{"compound": "paraelectric LiNbO₃", "space_group": "R3̄c", "system": "-1% biaxial strain in the (0001) plane", "method": "DFT (PBE)", "total energy per atom referenced to zero strain [meV/atom]": 2.114, "mean biaxial stress (tension positive) [GPa]": -2.829}
{"compound": "TaNbMo3", "space_group": "R3m", "system": "+3.6% uniaxial strain along [1-100], other dimensions held", "method": "PET-OMat-S (machine-learned potential)", "total energy per atom referenced to zero strain [meV/atom]": 20.26, "uniaxial tensile stress (negative in compression) [GPa]": 10.28}
{"compound": "BiSb3Se3Te3", "space_group": "R3m", "system": "+1.6% uniaxial strain along [100], other dimensions held", "method": "PET-MAD-S 1.6+D3(BJ) (machine-learned potential)", "total energy per atom referenced to zero strain [meV/atom]": 1.580, "uniaxial tensile stress (negative in compression) [GPa]": 1.031}
{"compound": "ZrTi3O8", "space_group": "Pm", "system": "-2% uniaxial strain along [100]", "method": "DFT (PBEsol)", "total energy per atom referenced to zero strain [meV/atom]": 0.778, "uniaxial tensile stress (negative in compression) [GPa]": -0.498}
{"compound": "ordered Ge₀.₁Si₀.₉", "space_group": "R3m", "system": "-2% uniaxial strain along [1-100]", "method": "Tersoff (force field)", "total energy per atom referenced to zero strain [meV/atom]": 3.542, "uniaxial tensile stress (negative in compression) [GPa]": -2.767}
{"compound": "ordered In₀.₅Ga₀.₅Se", "space_group": "R3m", "system": "+2% biaxial strain in the (0001) plane", "method": "PET-OMat-S+D3(BJ) (machine-learned potential)", "total energy per atom referenced to zero strain [meV/atom]": 5.765, "mean biaxial stress (tension positive) [GPa]": 1.670}
{"compound": "ordered Sc₀.₄In₀.₂Al₀.₄N", "space_group": "I4/mmm", "system": "-1% uniaxial strain along [001]", "method": "MACE-MPA-0+D3(BJ) (machine-learned potential)", "total energy per atom referenced to zero strain [meV/atom]": 1.128, "uniaxial tensile stress (negative in compression) [GPa]": -3.514}
{"compound": "Na3Pb2", "space_group": "C2/m", "system": "+3% shear strain between [001] and [010]", "method": "PET-OMat-S (machine-learned potential)", "total energy per atom referenced to zero strain [meV/atom]": 0.648, "shear stress [GPa]": 0.235}